First-principles data

## Rb₂NiMnCl₆ (#166)
r²SCAN+U+rVV10 results
electron effective mass in the ab plane: 1.4 m_0

## KAsF₆ (#148)
DFT-r2SCAN results
bandgap pressure coefficient α_P: 87.1 meV/GPa
computed derivative of the band gap with respect to ln V: -1.82 eV
computed slope of the minimum direct gap vs. ln(V/V_0): -1.82 eV
B: 20.9 GPa

## CeZn₂ (#74)
DFT-r2SCAN results
Im ε_inter at ħω = 3 eV: 8.9
Im ε_inter at ħω = 5 eV: 7.4

## Hf₁₀Si₇ (#162)
DFT-r2SCAN results
mean Hf Bader volume: 15.1 Å³
mean Si Bader volume: 22.2 Å³

## chalcomenite (CuSeO₃·2H₂O)
DFT-r2SCAN results
effective hole mass along the crystallographic c axis: 5.8 m_0
hole mass along the a-axis: 34 m_0
hole mass along the b-axis: 43 m_0

## C₁₁H₁₁ClN₂O₄ (#4)
r²SCAN+rVV10 results
mean C Bader volume: 8.4 Å³
mean H Bader volume: 4.9 Å³
mean O Bader volume: 15.4 Å³
mean N Bader volume: 16.3 Å³
mean Cl Bader volume: 31.0 Å³

## MgPt7Sn2P2 (I4/mmm)
DFT-r2SCAN results
unscreened intraband plasma energy: 4.35 eV
lowest bare plasma energy over all polarisations: 3.28 eV
lowest plasmon frequency: 16.84 eV
−ε′/ε″ (633 nm): 0.11
solar absorptance at zero transmittance: 36 %
luminous transmittance of a 10 nm thick film: 19 %

## Na₃RhCl₆ (#163)
DFT-r2SCAN results
C11: 34.8 GPa
C12: 18.9 GPa
C13: 15.8 GPa
C33: 35.3 GPa
C44: 11.4 GPa
C15: 1.2 GPa